HSE06 run on N-Nb2O5 (C2/m) finished: conduction-band effective mass = 0.66 m_0; vs measured: Nb2O5 (phase not stated): electron mass 3 m_e (density-of-states)